Simulation summary

- rock-salt gallium nitride, (001) biaxial strain, ε = -4.5%: PBE+D2 energy relative to the unstrained structure 48.72 meV/atom, mean biaxial stress (tension positive) -20.18 GPa
- Pb₂HfNbO₆ in P4/mmm, no. 123, (110) in-plane biaxial strain of +2.4%, no out-of-plane cell relaxation: MACE-MPA-0 (machine-learned potential) energy relative to the unstrained structure 18.14 meV/atom, mean biaxial stress (tension positive) 8.145 GPa
- InAl₂PAs₂ in Imm2, no. 44, (010) biaxial strain, ε = +2.4%: GFN1-xTB (tight binding) energy relative to the unstrained structure 9.033 meV/atom, mean biaxial stress (tension positive) 2.593 GPa
- WO3 in Pm-3m, +0.5% biaxial strain in the (001) plane: PBE energy relative to the unstrained structure 1.391 meV/atom, mean biaxial stress (tension positive) 3.189 GPa
- SnGeO₄ in Cmmm, no. 65, uniaxially strained by +2.4% along [010]: PBE energy relative to the unstrained structure 6.332 meV/atom, uniaxial stress σ (positive in tension) 7.730 GPa
- Ti₂Pt₂GeSi in R3m, no. 160, (0001) biaxial strain, ε = +1.6%: rSCAN (remark: doubtful: it includes the strain energy of another functional's geometry) energy relative to the unstrained structure 14.37 meV/atom
- Ge₃SiO₈ in C2/m, no. 12, uniaxially strained by -1.6% along [001]: rigid-ion Morse (force field) energy relative to the unstrained structure 2.573 meV/atom, uniaxial stress σ (positive in tension) -5.651 GPa
- Na₂Ag₃Cl₅ in C2/m, no. 12, (100) biaxial strain, ε = -3%: PBEsol energy relative to the unstrained structure 5.491 meV/atom, mean biaxial stress (tension positive) -1.425 GPa
- TaSi₂C₃ in P3m1, no. 156, (112̄0) biaxial strain, ε = +1%: MACE-MPA-0 (machine-learned potential) energy relative to the unstrained structure 2.737 meV/atom, mean biaxial stress (tension positive) 3.710 GPa
- B₆O (boron suboxide) in R3̄m, no. 166, uniaxially strained by -4.5% along [0001]: PBEsol energy relative to the unstrained structure 22.48 meV/atom, uniaxial stress σ (positive in tension) -22.09 GPa
- HfTiVN₃ in I4mm, no. 107, (001) biaxial strain, ε = -1.2%: MACE-MPA-0 (machine-learned potential) energy relative to the unstrained structure 5.094 meV/atom, mean biaxial stress (tension positive) -6.949 GPa
- CoO (cobalt(II) oxide) in R3m, no. 160, (0001) biaxial strain, ε = -3%: MACE-MPA-0 (machine-learned potential) (remark: doubtful) energy relative to the unstrained structure 17.66 meV/atom, mean biaxial stress (tension positive) -7.551 GPa
- CaZnFe₄O₈ in R3m, no. 160, uniaxially strained by -1.5% along [11̄00]: rigid-ion Morse (force field) energy relative to the unstrained structure 1.437 meV/atom, uniaxial stress σ (positive in tension) -2.776 GPa
- Au₄Pb₂P₃Sb in Cm, no. 8, uniaxially strained by +2% along [100]: PET-MAD-S 1.6 (machine-learned potential) energy relative to the unstrained structure 3.149 meV/atom, uniaxial stress σ (positive in tension) 2.106 GPa
- HfTiO₄ (hafnium titanate) in P2₁/c, no. 14, uniaxial ε_[100] = +2%, ε⊥ = 0: PBEsol energy relative to the unstrained structure 4.518 meV/atom, uniaxial stress σ (positive in tension) 6.309 GPa
- BaCdAs₂O₇ in P1̄, no. 2, (001) biaxial strain, ε = +3%: CHGNet 0.3.0 (machine-learned potential) energy relative to the unstrained structure 5.826 meV/atom, mean biaxial stress (tension positive) 1.737 GPa
- Ga₄AlN₅ in I4̄m2, no. 119, (100) biaxial strain, ε = +0.75%: GFN1-xTB (tight binding) energy relative to the unstrained structure 0.891 meV/atom, mean biaxial stress (tension positive) 1.470 GPa
- K₂TaNbO₆ in P4mm, no. 99, (001) in-plane biaxial strain of +1.6%, no out-of-plane cell relaxation: PET-MAD-S 1.6+D3(BJ) (machine-learned potential) energy relative to the unstrained structure 8.469 meV/atom, mean biaxial stress (tension positive) 6.417 GPa
- Ga2NP in P3m1, +3% biaxial strain in the (0001) plane, other dimensions held: PET-OMAD-S (machine-learned potential) energy relative to the unstrained structure 19.48 meV/atom, mean biaxial stress (tension positive) 6.372 GPa
- Al₃InP₄ in P4̄3m, no. 215, uniaxial ε_[001] = +1%, ε⊥ = 0: PBEsol energy relative to the unstrained structure 0.731 meV/atom, uniaxial stress σ (positive in tension) 1.183 GPa
- trigonal Te in P3121, +1.5% biaxial strain in the (10-10) plane, other dimensions held: PET-OMAD-S (machine-learned potential) energy relative to the unstrained structure 4.395 meV/atom, mean biaxial stress (tension positive) 1.306 GPa
- Na₃AsSe₄ in P4̄2₁c, no. 114, (001) biaxial strain, ε = +0.75%: PET-OMat-S (machine-learned potential) energy relative to the unstrained structure 0.300 meV/atom, mean biaxial stress (tension positive) 0.246 GPa
- Ti₂HfCN₂ in Imm2, no. 44, uniaxially strained by -1% along [100]: PET-MAD-S 1.6 (machine-learned potential) energy relative to the unstrained structure 1.319 meV/atom, uniaxial stress σ (positive in tension) -3.928 GPa
- HfZr₂CN₂ in I4mm, no. 107, (001) biaxial strain, ε = +2.4%: MACE-MPA-0 (machine-learned potential) energy relative to the unstrained structure 23.09 meV/atom, mean biaxial stress (tension positive) 11.91 GPa